DFT results

## initially bare TiN(100), with N replaced by 3 F at 5.6 per nm², recoil ejection of F from the surface, kick along the outward normal to the F atom, which has 3 F-Ti bonds to the surface and lies 2.81 Å below the highest atom, 0.71 nm² cell at 0 K
r2SCAN molecular dynamics results
remark: not checked against measurements
outward kinetic energy left to the F once it has escaped (estimated after a recoil of 10.77 eV): 0.24 eV

## initially bare diamond(100), with symmetric dimers (2×1), then modified (added F: 7.9 per nm²), recoil ejection of F from the surface, kick along the outward normal to the F atom, which has 1 F-C bond to the surface and is outermost, 1.01 nm² cell at 0 K
r2SCAN molecular dynamics results
remark: not checked against measurements
outward kinetic energy left to the F once it has escaped (estimated after a recoil of 5.645 eV): 0.05 eV
outward kinetic energy left to the F once it has escaped (estimated after a recoil of 5.956 eV): 0.38 eV
outward kinetic energy left to the F once it has escaped (estimated after a recoil of 7.314 eV): 1.77 eV

## initially bare MgO(100), with O replaced by 2 F at 5.7 per nm², recoil ejection of F from the surface, kick along the outward normal to the F atom, which has 3 F-Mg bonds to the surface and is outermost, 1.41 nm² cell at 0 K
r2SCAN molecular dynamics results
remark: not checked against measurements
outward kinetic energy left to the F once it has escaped (estimated after a recoil of 11.02 eV): 1.36 eV